Formula	System	Method	Remark	Ea from an Arrhenius fit of the defect diffusivity over 100–400 °C, charge state +2 [eV]	lg(D0 / cm² s⁻¹), charge state +2, Arrhenius fit over 100–400 °C
V_O in low-density a-InGaZnO4 (5.24 g/cm³)	N = 168 atoms, sample 6	r2SCAN + transition-state theory	a learned potential made the glass; not checked against measurements; corrected for the glass's own relaxation	1.61	-1.4